DFT results

Within r2SCAN meta-GGA, a Zn atom (bonded to 4 O; 3.94 Å from the defect) at an O vacancy holding one H (charge -1; as H on metal; the missing O was bonded to 1 Ga and 3 Zn; nearest metals Zn at 2.0 Å, Ga at 2.0 Å, In at 2.1 Å, Zn at 2.8 Å and Ga at 2.9 Å) in InGaZnO$_4$ quenched into the amorphous state at 3 K ps⁻¹ (remark: such values missed their lab check; a learned potential made the glass; metals trap two of the electrons, and in HSE06 such forms are almost never as stable as charge +1) is found to have a C_Q (e²qQ/h) of ⁶⁷Zn of 19.4 MHz and an EFG asymmetry parameter η of 0.48. Within HSE06 on r2SCAN geometries, a Zn atom (bonded to 4 O; to 5 O without the defect; 3.87 Å from the defect) at interstitial H (charge -1; as a hydroxyl; nearest metals Zn at 2.7 Å, Ga at 2.7 Å, Zn at 2.7 Å, In at 2.8 Å and In at 3.0 Å) in amorphous mixed oxide of indium, gallium and zinc in the atomic proportions 4:2:3 (remark: such values missed their lab check; a learned potential made the glass; metals trap two of the electrons, and in HSE06 such forms are almost never as stable as charge +1; includes a lasting rearrangement of the glass) is found to have a C_Q (e²qQ/h) of ⁶⁷Zn of 16.1 MHz. A Zn atom (bonded to 4 O; 3.45 Å from the defect) at interstitial H (charge -1; as a hydroxyl; nearest metals Zn at 2.4 Å, Zn at 2.4 Å, In at 2.5 Å, In at 2.6 Å and Zn at 3.4 Å) in amorphous In-Zn mixed oxide with a molar In-to-Zn ratio of 1:3 was studied in HSE06 on r2SCAN geometries (remark: such values missed their lab check; a learned potential made the glass; it may ionize in a larger cell; metals trap two of the electrons, and in HSE06 such forms are almost never as stable as charge +1), where its C_Q (e²qQ/h) of ⁶⁷Zn equals 18.1 MHz. Within HSE06 on r2SCAN geometries, a Zn atom (bonded to 4 O at 1.92 to 2.14 Å) in amorphous mixed oxide of indium, gallium and zinc in the atomic proportions 3:1:2 (non-defective cell, melt-quench realization 5) (remark: such values missed their lab check; a learned potential made the glass) is found to have a C_Q (e²qQ/h) of ⁶⁷Zn of 27.6 MHz. A Zn atom (bonded to 4 O at 1.91 to 2.02 Å) in amorphous mixed oxide of indium, gallium and zinc in the atomic proportions 2:1:1 (non-defective cell, melt-quench realization 2) was studied in HSE06 on r2SCAN geometries (remark: such values missed their lab check; a learned potential made the glass), where its C_Q (e²qQ/h) of ⁶⁷Zn equals -19.8 MHz. A Zn atom (bonded to 5 O at 1.91 to 2.27 Å) in amorphous mixed oxide of indium, gallium and zinc in the atomic proportions 1:3:6 (non-defective cell, melt-quench realization 1) was studied in r2SCAN meta-GGA (remark: such values missed their lab check; a learned potential made the glass), where its C_Q (e²qQ/h) of ⁶⁷Zn equals 22.8 MHz and its EFG asymmetry parameter η equals 0.85. Within r2SCAN meta-GGA, a Zn atom (bonded to 3 O and 1 H; to 4 O without the defect; 1.71 Å from the defect) at interstitial H (charge -1; as H on metal; nearest metals Zn at 1.6 Å, Zn at 1.7 Å, Zn at 2.4 Å, Zn at 2.6 Å and Zn at 3.1 Å) in amorphous In-Zn oxide (In:Zn = 1:5) (remark: such values missed their lab check; a learned potential made the glass; usually not the lowest form at this charge) is found to have a C_Q (e²qQ/h) of ⁶⁷Zn of 34.4 MHz and an EFG asymmetry parameter η of 0.15. Within r2SCAN meta-GGA, a Zn atom (bonded to 4 O; 3.70 Å from the defect) at an O vacancy (charge +2; the missing O was bonded to 4 In; nearest metals In at 2.1 Å, In at 2.4 Å, In at 2.5 Å, In at 2.6 Å and Zn at 3.7 Å) in amorphous mixed oxide of indium, gallium and zinc in the atomic proportions 5:1:3 (remark: such values missed their lab check; a learned potential made the glass) is found to have a C_Q (e²qQ/h) of ⁶⁷Zn of 20.2 MHz and an EFG asymmetry parameter η of 0.58. A Zn atom (bonded to 4 O; 3.97 Å from the defect) at interstitial H (charge -1; as H on metal; nearest metals In at 2.0 Å, In at 2.0 Å, Zn at 2.8 Å, In at 2.9 Å and In at 3.8 Å) in amorphous In-Zn mixed oxide with a molar In-to-Zn ratio of 1:1 was studied in HSE06 on r2SCAN geometries (remark: such values missed their lab check; a learned potential made the glass; usually not the lowest form at this charge; the sign means little, as η is near 1), where its C_Q (e²qQ/h) of ⁶⁷Zn equals -21.8 MHz. Within LAK on r2SCAN geometries, a Zn atom (bonded to 4 O; 3.66 Å from the defect) at an O vacancy holding two H (charge 0; as two H on metals; the missing O was bonded to 4 In and 1 Zn; nearest metals Zn at 1.7 Å, In at 2.4 Å, In at 2.6 Å, In at 2.7 Å and In at 2.7 Å) in amorphous In-Zn oxide (In:Zn = 5:1) (remark: such values missed their lab check; a learned potential made the glass) is found to have a C_Q (e²qQ/h) of ⁶⁷Zn of 19.6 MHz. Within HSE06 on r2SCAN geometries, a Zn atom (bonded to 4 O; 3.55 Å from the defect) at interstitial H (charge -1; as H on metal; nearest metals Ga at 1.6 Å, In at 2.2 Å, Zn at 2.5 Å, In at 3.4 Å and Ga at 3.5 Å) in amorphous mixed oxide of indium, gallium and zinc in the atomic proportions 1:1:4 (remark: such values missed their lab check; a learned potential made the glass; usually not the lowest form at this charge; includes a lasting rearrangement of the glass) is found to have a C_Q (e²qQ/h) of ⁶⁷Zn of 9.8 MHz.